According to GGA-PBEsol, Cs2AlGaS4 (C2) has an average Cs-site bond length (12 nearest neighbors) of 3.880 Å.